Calculated properties

4H-CSi, lanthanum dopant on a carbon site (La_C), 4H, C(h) site, q = +3, La off-center, no phonon–carrier scattering, defect density 1e20 cm⁻³, orientational average by HSE06 (partly with r2SCAN force constants) + T-matrix and Boltzmann transport (remark: the same calculation in r2SCAN missed its lab check on dopants that give free carriers; the defect's scattering is probably a little low; from a small supercell, whose images affect the defect strongly) -> κL at 200 K 146 W/(m K), κL at 400 K 85.3 W/(m K), κL at 600 K 65.7 W/(m K)
ordered AlSb0.5As0.5 [#115], indium dopant on an aluminum site (In_Al), ordered compound, μi set to the pure elements by rev-vdW-DF2 with HSE06 band edges (remark: not checked against measurements) -> defect formation energy at mid-gap 0.56 eV, most stable charge state with the Fermi level at midgap 0.00 e
clean Cu2O(111) surface, N atom (in C5H8N2; bonded to 3 C; one of 2 alike) of reacted 1,3-dimethylimidazol-2-ylidene (turned into C5H8N2O (with O from the slab, with no bond to the surface)), surface coverage 0.81 nm⁻² by PBEsol ΔSCF on r2SCAN+rVV10 geometries (remark: its lab check passed, but had no case like this; another termination may be more stable; the surface is metastable, as it has a lower form; includes a rearrangement of the slab; other products may be lower; less sure, as electrons probably drifted into a level that the hole pulls down) -> N 1s core ionization energy (relative to the vacuum level of the surface with no adsorbate, calibrated using one experimental peak) 406.37 eV
α-cristobalite SiO2(101) with 4.9 single silanols per nm², band of the O-H stretch of weakly hydrogen-bonded OH bonded to Si (the higher in wavenumber of 2 such; 2 modes per cell) at the reacting site after the step Sn-O-H* + HfCl4 → Sn-O-HfCl3* + HCl (earlier: SnCl4 binds at O-H and loses Cl as HCl, then H2O replaces the grafted group's Cl with OH, releasing HCl (three times)), 1.6 nm² cell by rev-vdW-DF2 (remark: the product may have lower forms) -> avg. bond length (stretching bonds) 0.977 Å
single In adatom on the Al(111) surface by transition-state theory on RPBE with r2SCAN+rVV10's prefactor (remark: the same calculation in r2SCAN+rVV10 missed its lab check on barriers; only a scale, as the barrier is under 3 kT) -> rate constant k_hop(25 °C) per path, easiest direction 3.2e+11 s⁻¹, rate constant k_hop(100 °C) per path, easiest direction 4e+11 s⁻¹, rate constant k_hop(250 °C) per path, easiest direction 5.2e+11 s⁻¹, rate constant k_hop(400 °C) per path, easiest direction 6e+11 s⁻¹
bilayer of PtSSe (Se-Pt-S from the bottom) on GaS in AbbA AbC stacking, registry given bottom first, anions in caps, strained to a shared lattice constant a by LDA (remark: not checked against measurements) -> total energy with respect to AbbA BcA stacking 57.79 meV per unit cell, d_int (distance between the layers' facing atomic planes) 3.752 Å, dipole potential step (upper vacuum relative to lower vacuum) -738.9 mV
CHC(C)CH(O)CC* dissociation into CHC(C)CHO* and C2* on Ir(100) by r2SCAN+rVV10//rev-vdW-DF2 (remark: not checked against measurements) -> energy change of the surface reaction, each species adsorbed on its own -0.14 eV
interstitial H in amorphous In-Zn oxide (In:Zn = 1:2), mean over samples by DD-PBE0 + transition-state theory with r2SCAN prefactors (remark: a learned potential made the glass; the activation energy is too high, to judge by measurements) -> log₁₀(D / cm² s⁻¹) at 100 °C for EF = E_CBM, including trapping at q = -1 -17.1, log₁₀(D / cm² s⁻¹) at 200 °C for EF = E_CBM, including trapping at q = -1 -13.7, log₁₀(D / cm² s⁻¹) at 300 °C for EF = E_CBM, including trapping at q = -1 -11.5, log₁₀(D / cm² s⁻¹) at 400 °C for EF = E_CBM, including trapping at q = -1 -10.0
amorphous mixed oxide of indium, gallium and zinc in the atomic proportions 1:4:1, In atom (with a share of the trapped electrons; neighbours O at 2.12, 2.20, 2.34 and 2.50 Å; nearest metal Ga at 2.67 Å; 1.83 Å from the defect) at an O vacancy holding one H (charge -1; as H on metal; the missing O was bonded to 1 In, 1 Ga and 1 Zn; nearest metals Ga at 1.5 Å, In at 1.8 Å, Zn at 2.3 Å, In at 3.4 Å and Ga at 3.6 Å) by r2SCAN (remark: not checked against measurements; a learned potential made the glass; metals trap two of the electrons, and in HSE06 such forms are almost never as stable as charge +1; without the cell's charged background, about 0.2 eV higher per unit of positive charge; with the core hole its sign may differ) -> In 1s binding energy shift without final-state effects, relative to the In average in the defect-free film 0.08 eV, In 1s binding energy shift in the initial-state approximation, relative to the same atom without the defect 0.23 eV
reaction Al(CH3)3* → Al(CH3)2* + CH3* on the Al/Ir termination of IrAl(110) precovered by F at 9.8 per nm², A = 1.02 nm² by optB88-vdW//rev-vdW-DF2 (remark: the same calculation in rev-vdW-DF2 missed its lab check on clean surfaces' barriers; the layer has a lower arrangement that the search missed; the surface itself rearranges; the layer rearranges into a higher form than its reference, and a lower one may exist; the search may have missed a lower arrangement of the layer; may include a further rebuilding of the surface; an earlier saddle may be higher) -> transition-state level on the energy profile, with the gas-phase reactant as zero -2.27 eV
In-Ga-O in the amorphous phase (In:Ga at. ratio 2:1), O atom (bonded to 3 In and 1 Ga; 3.71 Å from the defect) at an O vacancy holding one H (charge -1; as H on metal; the missing O was bonded to 2 In and 1 Ga; nearest metals In at 1.6 Å, Ga at 1.8 Å, In at 2.2 Å, In at 3.5 Å and In at 3.5 Å) by LAK on r2SCAN geometries (remark: such values missed their lab check; a learned potential made the glass; it may ionize in a larger cell; metals trap two of the electrons, and in HSE06 such forms are almost never as stable as charge +1) -> ¹⁷O quadrupole coupling C_Q (eQV_zz/h) 1.80 MHz
rhombohedral AlLaO3 [#167], hydrogen interstitial adjacent to the hydrogen interstitial (H_i–H_i), charge 0, Ci symmetry, local vibrational mode: the 4th highest of 5, mainly a rattling of the whole H2 molecule by r2SCAN -> fraction of the mode's kinetic energy on one of the two H atoms of the defect 0.46, E_kin(atom)/E_kin(mode) for the other of the two H atoms in the defect 0.46, angle between the c axis and the displacement of the other of the two H atoms in the defect 51 degrees
Ru [#225], under [110] uniaxial compressive stress by r2SCAN (remark: past the first instability in r2SCAN) -> d(Ru–Ru) of the most stretched bond at a compressive strain of 16% 2.775 Å
the aqueous conversion of [Y(C4H5O6)(H2O)6]²⁺ (dodecahedral, singlet, ligand bound by 1 alcohol OH and 1 carboxyl O, protonated at alcohol O, carboxyl O and coordinated alcohol O) to [Y(C4H5O6)(H2O)7]²⁺ (dodecahedral, singlet, ligand bound by 1 carboxyl O, protonated at alcohol O ×2 and carboxyl O), balanced by liquid water; ligand, in any protonation state: L-tartrate by PBE0-D3(BJ)/SMD//B3LYP-D4 with no outer waters (remark: not checked against measurements) -> standard Gibbs energy difference (products − reactants) at 25 °C 25.9 kJ/mol
Ge substituting for Al at the Σ5 (310)[001] symmetric tilt grain boundary in RhAl with the CsCl structure, on the most open Al site of the GB, 1 solute/0.84 nm² by r2SCAN (remark: not checked against measurements) -> solute binding energy relative to a substitutional site in bulk RhAl, negative if bound -0.70 eV
low-density amorphous structure of InGaZnO4 at 4.75 grams per cubic centimetre, O vacancy with one H 3.1 Å away (charge 0; as H on metal; the missing O was bonded to 1 In, 1 Ga and 1 Zn; the metals nearest to the vacant site are In at 1.7 Å, Zn at 2.2 Å, Zn at 3.2 Å, In at 3.4 Å and Ga at 3.4 Å) by HSE06 (remark: not checked against measurements; a learned potential made the glass) -> energy relative to the average of the two neighboring charge states (positive if this form is never stable) 0.06 eV
reaction Ru(acac)2(CO)2* → Ru(CH3C(O)CC(CH3)O)(acac)(CO)2* + H* on Al-terminated RuAl(100) precovered with 11.2 H per nm², 1.61 nm² cell, acac: acetylacetonate by harmonic transition-state theory on RPBE//rev-vdW-DF2 (remark: the barrier may be far too high, as the path may not begin at the reactant's lowest pose; any barrier to entering the layer is left out; may be too fast, as any rise to the separated fragments isn't counted) -> log10(sr) at 300 °C, with sr the reactive sticking coefficient without blocking by the layer -4.2
the reaction HCOOH* → CHOH* + O* on Mo(321) precovered with 2.4 (Cp) per nm², 1.67 nm² cell by harmonic transition-state theory on r2SCAN+rVV10//rev-vdW-DF2 (remark: the same calculation in rev-vdW-DF2 missed its lab check on clean surfaces' barriers; the layer has a lower arrangement that the search missed) -> base-10 logarithm of the forward reaction rate constant in s⁻¹ at 200 °C 9.9, base-10 logarithm of the forward reaction rate constant in s⁻¹ at 300 °C 10.4, base-10 logarithm of the forward reaction rate constant in s⁻¹ at 400 °C 10.8, log₁₀(k_−1/s⁻¹), reverse step, per site with θ = 1 for each reacting adsorbate, T = 300 °C -0.8
β-Si3N4(0001) surface with 6.0 NH2 and 6.0 NH groups per nm², C atom (in C4H14HfN3; bonded to 3 H and N; one of 4 alike) of the adsorbed product of the step N-Hf(NMe2)3* + NH3 → N-Hf(NH2)(NMe2)2* + HNMe2 (earlier: Hf(NMe2)4 binds at N-H and loses NMe2 as HNMe2), surface coverage 0.67 nm⁻² by HSE06 ΔSCF on r2SCAN+rVV10 geometries (remark: not checked against measurements; the product may have lower forms) -> C 1s CLS referenced to C bonded to 3 H and N in free Hf(NMe2)4, average of 8 like atoms -1.75 eV
Si(100)-(2×1):H,NH2 with one of each on every dimer and all NH2 along the same edge of the row, O atom (in CO2; bonded to C) of reacted CO2 (inserted into a surface Si-Si bond), surface coverage 0.85 nm⁻² by HSE06 ΔSCF on r2SCAN+rVV10 geometries (remark: not checked against measurements; other products may be lower; less sure, as electrons probably drifted into a level that the hole pulls down) -> O 1s core-electron binding energy shift (ΔCEBE) relative to O bound to C in an isolated CO2 molecule -6.14 eV
monoclinic ZrO2 [P21/c], interstitial N, net spin 1 μB at charge +4 and 0 μB at charge +3, in a metastable form at charge +3 by r2SCAN (remark: one charge is never the lowest (negative U); the host also self-traps holes; from an extrapolated curve; such barriers missed their lab check, and real ones can be far lower) -> classical hole capture barrier at charge +3 from the configuration coordinate diagram 0.38 eV, non-radiative hole-capture barrier by Marcus theory, starting from charge state +3 0.38 eV
tetragonal F2Mg, chromium interstitial (Cr_i) by DD-RSH-CAM (remark: this charge state isn't settled) -> nearest-neighbour distance dNN of Cr (neighbour: F), charge -2 2.18 Å
amorphous In-Zn oxide (In:Zn = 5:1), O atom (bonded to 2 In and 1 Zn; 3.96 Å from the defect) at an O vacancy holding two H (charge 0; as two H on metals; the missing O was bonded to 3 In; nearest metals In at 1.8 Å, In at 2.3 Å, In at 2.4 Å, In at 3.1 Å and In at 3.3 Å) by HSE06 on r2SCAN geometries (remark: such values missed their lab check; a learned potential made the glass) -> ¹⁷O quadrupole coupling C_Q (eQV_zz/h) -3.59 MHz
Re_3/1T-HfS2 (monolayer), lowest-energy 2D structure, lying flat by r2SCAN+rVV10 -> d_min(Re-Re) in the cluster 2.34 Å, shortest interatomic distance to S in the surface 2.19 Å, sum of the Bader charges of the cluster atoms 0.77 e, sum of the Hirshfeld spin moments of the cluster atoms 0.7 μ_B, energy to detach the cluster from the support with its shape held frozen (positive if bound) 6.34 eV
single Rh_Si defect 5.1 Å beneath the Si-terminated PtSi(011) surface, cell edges b₀ < a₀ < c₀ by r2SCAN+rVV10 on rescaled rev-vdW-DF2 geometries (remark: the same calculation in rev-vdW-DF2 missed its lab check on pure metals) -> formation energy of substitutional Rh on the Si site (referenced to the elemental solids) 1.67 eV
zinc-blende GaP [#216], oxygen dopant on a phosphorus site adjacent to a magnesium dopant on a gallium site (O_P–Mg_Ga), lowest-energy configuration for each charge state by HSE06 (remark: not checked against measurements) -> variation in defect formation energy with Fermi level at the top of the valence band, charge state -2, isotropic volume change of -1.5% -78 meV, variation in defect formation energy with Fermi level at the top of the valence band, charge state -2, isotropic volume change of +1.5% 66 meV, ΔEf at -2% biaxial strain in the (001) plane, lowest-energy defect orientation, q = -2, EF = E_VBM -489 meV, ΔEf at +2% biaxial strain in the (001) plane, lowest-energy defect orientation, q = -2, EF = E_VBM -280 meV, ΔE_form (-1% strain, uniaxial stress ∥ [110], q = -2, EF at VBM, most stable orientation) -213 meV, ΔE_form (+1% strain, uniaxial stress ∥ [110], q = -2, EF at VBM, most stable orientation) -116 meV
aminated monoclinic HfO2(001) with 3.8 bridging NH2 and 3.8 bridging OH per nm², band of the wag of NH2 bonded to two Hf (mixed with the twist of NH2 bonded to two Hf; 3 modes per cell) at the reacting site before the step N-H* + HfCl4 → N-HfCl3* + HCl, simulation cell of 1.1 nm² by PBEsol (remark: such values missed their lab check in r2SCAN+rVV10) -> harmonic freq. (intensity-weighted avg.) 682 cm^-1
Ru(EtCp)2 adsorbed on bare TiN(111), ending in Ti, coverage 0.68 per nm², intact by rev-vdW-DF2 (remark: the same calculation in r2SCAN+rVV10 missed its lab check; partly dissociated, with a bond stretched by over 18%; at best metastable, as a reacted form is lower in r2SCAN+rVV10) -> adsorption energy (negative if bound) -6.04 eV
decomposition of NiCl* to Ni* and Cl* on the (111) surface of NiSi2, Si-terminated and precovered with 15.6 Ni per nm², A = 1.15 nm² by r2SCAN+rVV10//rev-vdW-DF2 (remark: this method puts whole depositions too far uphill) -> energy change of the surface reaction, each species adsorbed on its own 0.67 eV
reactant complex of the gas-phase abstraction Cu(acac)2 + NH2 → Cu(CH3C(O)CHC(CH2)O)(acac) + NH3, triplet; acac: acetylacetonate by PBE0-D3(BJ)//ωB97X-D3(BJ) (remark: not checked against measurements) -> ΔH_298 with respect to the isolated reactants -17.5 kJ/mol
the aqueous cleavage of the Si-N bond of SiF2-NH in the ring SiF2NH(SiH2NH)3 (a cluster model of silicon nitride) by F⁻, 3 further explicit waters, etchant at 1 mol/L, associative path by ωB97M-V/C-PCM//B3LYP-D4 (remark: this method missed its lab check) -> free energy of the pre-reaction complex with respect to the isolated reactants at 25 °C 30.8 kJ/mol, ΔG at 25 °C from the separated reactants to the first transition state (Si–O bond formation with hydrogen transfer) 46.7 kJ/mol, relative free energy ΔG of the adduct IM1 at 25 °C (separated reactants taken as zero) 29.6 kJ/mol, G_rel of the 2nd TS (H transfer, 25 °C, reference: reactants at infinite separation) 33.8 kJ/mol, Gibbs free energy of the second intermediate (adduct) relative to the separated reactants at 25 °C 18.4 kJ/mol, free energy of adduct intermediate IM3 with respect to the isolated reactants at 25 °C 18.4 kJ/mol
NTi2 [#136], anti-rutile-type structure, in tension along [100], other stresses relaxed by r2SCAN -> minimum phonon frequency over q-points commensurate with a small supercell at a tensile strain of 22.5% (excluding acoustic modes at Γ, imaginary given as negative) 3.81 THz